Calculated properties

| Formula | Case | Theory | Remark | Result |
|---|---|---|---|---|
| amorphous Ga-Zn oxide (Ga:Zn = 5:1) | O atom (bonded to 2 Ga and 1 Zn; 2.19 Å from the defect) at an O vacancy (charge 0; the missing O was bonded to 3 Ga and 1 Zn; nearest metals Ga at 1.4 Å, Ga at 1.8 Å, Zn at 2.6 Å, Ga at 2.8 Å and Ga at 3.5 Å) | r²SCAN | such values missed their lab check; a learned potential made the glass; includes a lasting rearrangement of the glass | quadrupole coupling C_Q of ¹⁷O 5.55 MHz; field-gradient asymmetry η 0.35 |
| adsorbed SiBrI₂ on ZrSi₂(021) (axes c < a < b) with Si termination | - | rev-vdW-DF2 | some starts fell apart, so it may be short-lived | shortest bond from adsorbate Si to surface Si 2.31 Å; shortest bond from adsorbate I to surface Zr 3.29 Å; Br-Si bond length within the adsorbate 2.24 Å; Si-I bond length within the adsorbate 2.55 Å |
| Ga₂O₃ (amorphous) | O atom (bonded to 3 Ga at 1.85 to 1.94 Å), defect-free, quenched sample 6 | r²SCAN | such values missed their lab check; a learned potential made the glass | quadrupole coupling C_Q of ¹⁷O 4.33 MHz; field-gradient asymmetry η 0.63 |
| amorphous indium-zinc oxide (1:5 In:Zn) | O atom (bonded to 4 Zn; 3.83 Å from the defect) at interstitial H (charge -1; as a hydroxyl; nearest metals Zn at 2.4 Å, Zn at 2.4 Å, Zn at 2.5 Å, Zn at 2.6 Å and Zn at 2.6 Å) | r²SCAN | such values missed their lab check; a learned potential made the glass; it may ionize in a larger cell; metals trap two of the electrons, and in HSE06 such forms are almost never as stable as charge +1; includes a lasting rearrangement of the glass | quadrupole coupling C_Q of ¹⁷O 1.95 MHz; field-gradient asymmetry η 0.38 |
| gaseous MoClBr | name: bromochloromolybdenum | G0W0@ωB97X-D3(BJ)//ωB97X-D3(BJ) | not checked against measurements | binding energy of occupied level 1 (counted from the highest, with levels of like energy grouped) 8.7 eV; binding energy of occupied level 2 (counted from the highest, with levels of like energy grouped) 9.1 eV; binding energy of occupied level 3 (counted from the highest, with levels of like energy grouped) 9.8 eV; binding energy of occupied level 4 (counted from the highest, with levels of like energy grouped) 10.9 eV; binding energy of occupied level 5 (counted from the highest, with levels of like energy grouped) 11.2 eV; binding energy of occupied level 6 (counted from the highest, with levels of like energy grouped) 11.5 eV |
| solid La(C12H19)3 (C12H19 has SMILES Cc1c(C)c(C)[c-](C(C)C)c1C) | molecular crystal, space group C2/c, 4 formula units per primitive cell | r²SCAN-D4//rev-vdW-DF2 | the same calculation in rev-vdW-DF2 missed its lab check on differences between like compounds | static sublimation energy (no vibrations) 152.4 kJ/mol; sublimation enthalpy at 298 K (estimated as the static energy minus 2RT) 147.5 kJ/mol; D4 dispersion part of the static sublimation energy 111.2 kJ/mol |
| bare Au(111) | ordered monolayer of the sulfonic acid C18H38O3S (R-SO3H → RSO3* + ½ H2, R = octadecyl), 4.58 molecules per nm², 1 per cell | optB88-vdW on rev-vdW-DF2 geometries | not checked against measurements; noisy by about 0.05 eV; without the herringbone reconstruction | work function of the uncoated surface 5.46 eV |
| Ti(0001) bearing 3.4 terrace I per nm² | etch step *TiI3 + *I → TiI4(g) (the Ti is an adatom, and takes I from the terrace), 1.19 nm² cell | rev-vdW-DF2//r²SCAN+rVV10 | not checked against measurements; its electronic state is in doubt; other bonds change too; r2SCAN+rVV10's magnetism here may be an artefact; the reference surface isn't in its lowest form | desorption energy of the gaseous product 6.39 eV |